First-principles data

Within GGA-PBE, monoclinic Ni₃In₂Bi₂(110) surface (C2/m) (8.0 Å thick) is found to have a vacuum work function of 4.2 eV.